First-principles data

At the r2SCAN level, the sodium osmium antimonide NaOsSb<sub>2</sub> [P-1] (treated as non-magnetic) shows a mass per unit volume of 8.02 g/cm3, a crystal binding energy relative to isolated atoms of 3.73 eV/atom and a density of states at the Fermi level of 0.15 per eV per atom.